DFT results

[r²SCAN+rVV10] trigonal HgHfS₂ [P3m1]: hole effective mass in the ab plane = 0.58 m_e, c-axis hole effective mass = 1.7 m_e
[r²SCAN] orthorhombic VMo₅ [Cmmm]: V 3d electron count per atom (filled states) = 3.8, E_F-referenced center of mass of the occupied V 3d partial DOS = -1.87 eV, Mo 4d electron count per atom (filled states) = 5.2, E_F-referenced center of mass of the occupied Mo 4d partial DOS = -2.77 eV
[r²SCAN] orthorhombic ThRh [Cmcm]: main component V_zz of the EFG tensor at Th = -10.3 ×10²¹ V/m², asymmetry parameter η of the Th EFG tensor = 0.35, magnitude of the Th quadrupole coupling constant = 771 MHz, highest-frequency Th NQR line = 226 MHz, main component V_zz of the EFG tensor at Rh = -12.2 ×10²¹ V/m², asymmetry parameter η of the Rh EFG tensor = 0.41
[r²SCAN+rVV10] cubic Fr₂OsBr₆ [Fm3̄m]: average electron effective mass = 20.00 m_e
[r²SCAN] MoNi3P2 [Pmc21]: D(E_F) = 0.40 per eV per atom
[r²SCAN+rVV10] monoclinic LiNpCl₆ [C2/m]: average electron effective mass = 16.00 m_e
[r²SCAN] orthorhombic TbPtSi [Pnma]: B_0 = 139 GPa
[r²SCAN] La4Ge2N [P21/m]: average volume per atom = 29.2 Å³/atom
[r²SCAN] monoclinic Ac₂MgHfO₆ [P2₁/c]: O 2p electron count per atom (filled states) = 4.9, VBM-referenced center of mass of the occupied O 2p partial DOS = -1.60 eV
[r²SCAN+rVV10] triclinic C₂₂H₄₂N₄NiO₆ [P1̄]: N 2p electron count per atom (filled states) = 3.7, VBM-referenced center of mass of the occupied N 2p partial DOS = -6.03 eV, H 1s electron count per atom (filled states) = 0.6, VBM-referenced center of mass of the occupied H 1s partial DOS = -6.26 eV, Ni 3d electron count per atom (filled states) = 8.3, VBM-referenced center of mass of the occupied Ni 3d partial DOS = -1.88 eV
[r²SCAN] rhombohedral CaB₂S₄ [R3̄]: ratio of bulk modulus to shear modulus = 2.82, longitudinal sound velocity v_L = 4.61 km s⁻¹, transverse elastic wave velocity v_t = 2.26 km s⁻¹, average sound velocity = 2.54 km s⁻¹, Debye temperature T_D = 275 K, κ_L,min = 0.67 W/mK
[r²SCAN] monoclinic Rh₂Pt₈Zn [C2/m]: plasma energy = 3.78 eV, rms electron group velocity at E_F = 2.54 ×10⁵ m/s, ρ_0λ product = 10.0 ×10⁻¹⁶ Ω m², ħω_p,min = 3.35 eV, ħω_p (max) = 4.23 eV, ρλ product along the best axis = 7.91 ×10⁻¹⁶ Ω m²